Calculations on NaClF6 in R-3 with r2SCAN (remark: doubtful) yield an effective mass of electrons of 2.07 m_e.